Calculated properties

CHAsO in Pmn21, No. 31; optB86b-vdW; volume 11 Å³/atom